First-principles data

- a free-standing (100) film of 6 cation layers cut from antipolar orthorhombic (Pbca) ZrO2, indexed on a 10.1 × 5.3 × 5.1 Å cell, with 2 HCl taken up on each face per 27 Å² cell: HSE06 on r2SCAN+rVV10 geometries (remark: not checked against measurements; sensitive to the arrangement of H; the k-mesh can miss a band edge) ionisation energy (mean of both faces) 8.67 eV, electron affinity (mean of both faces) 4.08 eV, calculated band gap (counting any surface states) 4.60 eV
- vacuum-separated HfO2 (010) slab containing 4 cation planes and constructed from the non-centrosymmetric orthorhombic structure (space group Pca2_1), polar along c, both faces bare: one-shot HSE06 on r2SCAN+rVV10 orbitals and geometries (remark: not checked against measurements; it may have no barrier to the lower form; only metastable; the k-mesh can miss a band edge) ionisation energy (mean of both faces) 8.19 eV, electron affinity (mean of both faces) 2.70 eV, calculated band gap (counting any surface states) 5.49 eV
- m-Hf0.5Zr0.5O2 (111) slab in vacuum (P21/c, 3 cation layers), alternately stacked hafnium and zirconium planes, uncoated: one-shot HSE06 on r2SCAN+rVV10 orbitals and geometries (remark: this method missed its lab check; the k-mesh can miss a band edge) ionisation energy (from the bulk band edge, mean of both faces) 8.02 eV